formula, space group, expt., method, result
BaLa2Ir, "R3m, No. 160", -, r2SCAN+rVV10, volumetric mass density 6.36 g cm⁻³; atomization energy per atom 5.01 eV per atom
Ag2InTe3, "Imm2, No. 44", -, r²SCAN, volumetric mass density 5.99 g cm⁻³; atomization energy per atom 2.72 eV per atom; electronic DOS g(EF) 0.516 per eV per atom
LuHfTaN4, "P2_1/c, No. 14", -, r²SCAN, volumetric mass density 11.86 g cm⁻³; atomization energy per atom 7.13 eV per atom
N-YAM (Y4Si2O7N2), -, -, r²SCAN, volumetric mass density 4.56 g cm⁻³; energy above the convex hull of competing phases 15 meV atom⁻¹; atomization energy per atom 6.87 eV per atom
K3W2Si2N8, "P-4, No. 81", -, r²SCAN, volumetric mass density 4.14 g cm⁻³; energy above the convex hull of competing phases 50 meV atom⁻¹; atomization energy per atom 5.18 eV per atom; electronic DOS g(EF) 0.25 per eV per atom
Sc2MoC2Cl, "P6_3/mmc, No. 194", -, r²SCAN, volumetric mass density 5.02 g cm⁻³; energy above the convex hull of competing phases 87 meV atom⁻¹; atomization energy per atom 6.02 eV per atom; electronic DOS g(EF) 0.30 per eV per atom
Ni24Ge7S6, "P1, No. 1", -, r2SCAN+rVV10, volumetric mass density 7.22 g cm⁻³; energy above the convex hull of competing phases 40 meV atom⁻¹; atomization energy per atom 4.76 eV per atom; electronic DOS g(EF) 0.43 per eV per atom
MoRuB8, "Pmma, No. 51", -, r²SCAN, volumetric mass density 5.86 g cm⁻³; energy above the convex hull of competing phases 39 meV atom⁻¹; atomization energy per atom 6.33 eV per atom; electronic DOS g(EF) 0.20 per eV per atom
MgIn2SiP4, "Pc, No. 7", -, r2SCAN+rVV10, volumetric mass density 3.66 g cm⁻³; energy above the convex hull of competing phases 10 meV atom⁻¹; atomization energy per atom 3.69 eV per atom
Bi7Se11, P-3m1, -, r2SCAN+rVV10, volumetric mass density 7.45 g cm⁻³; energy above the convex hull of competing phases 38 meV atom⁻¹; atomization energy per atom 3.03 eV per atom; electronic DOS g(EF) 0.23 per eV per atom
Mn4VN5, "P6_3/mmc, No. 194", -, r²SCAN, volumetric mass density 6.26 g cm⁻³; energy above the convex hull of competing phases 52 meV atom⁻¹; atomization energy per atom 4.84 eV per atom; electronic DOS g(EF) 0.28 per eV per atom
half-Heusler TiNiGe, -, "TiNiGe (NiTiSi type, Pnma): density = 7.11 g/cm³ (293 K, X-ray density, X-ray diffraction)", r2SCAN+rVV10, volumetric mass density 6.77 g cm⁻³; energy above the convex hull of competing phases -132 meV atom⁻¹; atomization energy per atom 5.38 eV per atom
AcCdSbSe, "Pmmn, No. 59", -, r2SCAN+rVV10, volumetric mass density 7.12 g cm⁻³; energy above the convex hull of competing phases 99 meV atom⁻¹; atomization energy per atom 3.90 eV per atom; electronic DOS g(EF) 0.09 per eV per atom
zinc azide (Zn(N3)2), "P2_1/c, No. 14", -, r2SCAN+rVV10, volumetric mass density 2.66 g cm⁻³; energy above the convex hull of competing phases 405 meV atom⁻¹; atomization energy per atom 4.00 eV per atom
Ti2BiO, "Cmcm, No. 63", -, r²SCAN, volumetric mass density 7.47 g cm⁻³; energy above the convex hull of competing phases 158 meV atom⁻¹; atomization energy per atom 4.99 eV per atom; electronic DOS g(EF) 0.55 per eV per atom
Rh2CoGe, "Fm-3m, No. 225", -, r²SCAN, volumetric mass density 10.61 g cm⁻³; energy above the convex hull of competing phases 57 meV atom⁻¹; atomization energy per atom 5.17 eV per atom; electronic DOS g(EF) 0.44 per eV per atom
Ni11Mn2O13, P-1, -, r2SCAN+U, volumetric mass density 6.55 g cm⁻³; energy above the convex hull of competing phases 7 meV atom⁻¹
Ru4GaAl4Ge, "Amm2, No. 38", -, r²SCAN, volumetric mass density 7.99 g cm⁻³; energy above the convex hull of competing phases 13 meV atom⁻¹; atomization energy per atom 5.25 eV per atom; electronic DOS g(EF) 0.28 per eV per atom
Au2GaGe3As, "Pmma, No. 51", -, r²SCAN, volumetric mass density 8.30 g cm⁻³; energy above the convex hull of competing phases 92 meV atom⁻¹; atomization energy per atom 3.49 eV per atom; electronic DOS g(EF) 0.16 per eV per atom
CuFe7Si4O16, "Pc, No. 7", -, r2SCAN+U, volumetric mass density 4.46 g cm⁻³; energy above the convex hull of competing phases 48 meV atom⁻¹
OsSbSe, "P2_1/c, No. 14", "density = 10.89 g/cm³ (arsenopyrite type, 298 K, X-ray density)", r2SCAN+rVV10, volumetric mass density 10.84 g cm⁻³; energy above the convex hull of competing phases -71 meV atom⁻¹; atomization energy per atom 4.94 eV per atom
CdIn4Sb4Se, "R3m, No. 160", -, r2SCAN+rVV10, volumetric mass density 5.64 g cm⁻³; energy above the convex hull of competing phases 18 meV atom⁻¹; atomization energy per atom 2.87 eV per atom
CsTi2Ru4As2, "I4/mmm, No. 139", -, r²SCAN, volumetric mass density 7.01 g cm⁻³; energy above the convex hull of competing phases 139 meV atom⁻¹; atomization energy per atom 5.06 eV per atom; electronic DOS g(EF) 0.39 per eV per atom
Pd4Au3In, "P4/mmm, No. 123", -, r²SCAN, volumetric mass density 14.30 g cm⁻³; energy above the convex hull of competing phases 6 meV atom⁻¹; atomization energy per atom 3.94 eV per atom; electronic DOS g(EF) 0.27 per eV per atom